Simulation summary

GaN(0001), with three F for every four top Ga atoms, after replacing 2.9 N per nm² by 3 F each, removal of one surface atom as GaF3(g), 1.05 nm² cell
functional: RPBE//r2SCAN+rVV10
remark: not checked against measurements; a rebuilt layer, which a real surface needn't reach; an upper bound; the polar slab has an unscreened field
removal energy of the most easily removed site found, with surface species providing any ligands: 0.11 eV

originally bare NbN(100) in which 1.3 N per nm² were replaced by 3 F apiece, removal of one surface atom as NbF(g), 0.78 nm² cell
functional: rev-vdW-DF2//r2SCAN+rVV10
remark: not checked against measurements; an upper bound
removal energy of the most easily removed site found, with surface species providing any ligands: 8.36 eV

4H-SiC(000-1), with one H on each top C atom, after adsorbing 1.0 O per nm², removal of one surface atom as SiO(g), 0.98 nm² cell
functional: HSE06//r2SCAN+rVV10
remark: not checked against measurements; a rebuilt layer, which a real surface needn't reach; an upper bound; on the hexagonally stacked one of this polytype's two terraces
removal energy of the most easily removed site found, with surface species providing any ligands: 8.76 eV

hydroxylated α-Al2O3(1-102), with 4.1 terminal OH and 4.1 bridging OH per nm², after adsorbing 3.3 HCl per nm², removal of one surface atom as H2O(g), 1.22 nm² cell
functional: rev-vdW-DF2//r2SCAN+rVV10
remark: not checked against measurements; an upper bound; the starting surface has a lower form
removal energy of the most easily removed site found, with surface species providing any ligands: 1.47 eV

initially bare Si(100), with buckled dimers (p(2×2)), after adsorbing 10.2 S per nm², removal of one surface atom as SiS(g), 1.18 nm² cell
functional: RPBE//r2SCAN+rVV10
remark: not checked against measurements; a rebuilt layer, which a real surface needn't reach; an upper bound
removal energy of the most easily removed site found, with surface species providing any ligands: 2.59 eV

initially unpassivated silver (111) surface with hydrogen adsorbed to an areal density of 20.8 atoms/nm², removal of one surface atom as AgH(g), 0.86 nm² cell
functional: RPBE//r2SCAN+rVV10
remark: not checked against measurements; a rebuilt layer, which a real surface needn't reach; an upper bound
removal energy of the most easily removed site found, with surface species providing any ligands: 1.73 eV

clean p(2×2)-reconstructed Ge(100) surface with asymmetric (buckled) dimers after uptake of 1.6 I atoms/nm², removal of one surface atom as GeI(g), 1.28 nm² cell
functional: r2SCAN+rVV10
remark: not checked against measurements; an upper bound
removal energy of the most easily removed site found, with surface species providing any ligands: 4.27 eV

initially bare (110)-oriented rutile SnO₂ after a surface uptake of 4.7 × 10¹⁴ HBr/cm², removal of one surface atom as H2O(g), 1.29 nm² cell
functional: HSE06//r2SCAN+rVV10
remark: not checked against measurements; an upper bound; its electronic state is in doubt; sensitive to the slab's thickness
removal energy of the most easily removed site found, with surface species providing any ligands: 1.05 eV

asymmetric-dimer Si₀.₅Ge₀.₅(100)-p(2×2) dosed from the pristine state to 8.2 adsorbed Br per nm², removal of one surface atom as SiBr4(g), 1.23 nm² cell
functional: r2SCAN+rVV10
remark: not checked against measurements; a rebuilt layer, which a real surface needn't reach; an upper bound; one random arrangement of the alloy
removal energy of the most easily removed site found, with surface species providing any ligands: 2.74 eV

tetragonal SrTiO₃(001) with a TiO₂ top layer, initially bare, after 5.0 HF per nm² are adsorbed, removal of one surface atom as H2O(g), 1.21 nm² cell
functional: r2SCAN+rVV10
remark: not checked against measurements; a rebuilt layer, which a real surface needn't reach; an upper bound
removal energy of the most easily removed site found, with surface species providing any ligands: 1.42 eV

initially unpassivated gold (100) surface with iodine adsorbed to an areal density of 8.9 atoms/nm², removal of one surface atom as AuI(g), 1.34 nm² cell
functional: r2SCAN+rVV10
remark: not checked against measurements; a rebuilt layer, which a real surface needn't reach; an upper bound
removal energy of the most easily removed site found, with surface species providing any ligands: 2.13 eV

rearranged form of fluorinated hexagonal La2O3(0001), with F, after adsorbing 1.7 HF per nm², removal of one surface atom as H2O(g), 1.20 nm² cell
functional: HSE06//r2SCAN+rVV10
remark: not checked against measurements; a rebuilt layer, which a real surface needn't reach; an upper bound
removal energy of the most easily removed site found, with surface species providing any ligands: 1.28 eV

initially unpassivated tantalum (110) surface with chlorine adsorbed to an areal density of 6.5 atoms/nm², removal of one surface atom as TaCl3(g), 0.92 nm² cell
functional: RPBE//r2SCAN+rVV10
remark: not checked against measurements; an upper bound
removal energy of the most easily removed site found, with surface species providing any ligands: 6.42 eV

clean GaAs(110) surface after uptake of 5.9 F atoms/nm², removal of one surface atom as GaF3(g), 1.35 nm² cell
functional: rev-vdW-DF2//r2SCAN+rVV10
remark: not checked against measurements; a rebuilt layer, which a real surface needn't reach; an upper bound
removal energy of the most easily removed site found, with surface species providing any ligands: 4.05 eV

fluorinated monoclinic HfO₂(001), with 7.6 bridging F per nm², after adsorbing 7.6 HF per nm², removal of one surface atom as H2O(g), 1.05 nm² cell
functional: HSE06//r2SCAN+rVV10
remark: not checked against measurements; a rebuilt layer, which a real surface needn't reach; an upper bound; the starting surface has a lower form
removal energy of the most easily removed site found, with surface species providing any ligands: 0.72 eV

initially unpassivated ruthenium (10-10) surface with chlorine adsorbed to an areal density of 8.7 atoms/nm², removal of one surface atom as Ru(g), 0.92 nm² cell
functional: RPBE//r2SCAN+rVV10
remark: not checked against measurements; an upper bound; r2SCAN+rVV10's magnetism here may be an artefact
removal energy of the most easily removed site found, with surface species providing any ligands: 6.32 eV

initially unpassivated molybdenum (100) surface with bromine adsorbed to an areal density of 7.6 atoms/nm², removal of one surface atom as Mo(g), 0.79 nm² cell
functional: RPBE//r2SCAN+rVV10
remark: not checked against measurements; an upper bound; r2SCAN+rVV10's magnetism here may be an artefact
removal energy of the most easily removed site found, with surface species providing any ligands: 6.04 eV

initially unpassivated niobium (110) surface with fluorine adsorbed to an areal density of 9.8 atoms/nm², removal of one surface atom as Nb(g), 0.92 nm² cell
functional: r2SCAN+rVV10
remark: not checked against measurements; an upper bound
removal energy of the most easily removed site found, with surface species providing any ligands: 8.36 eV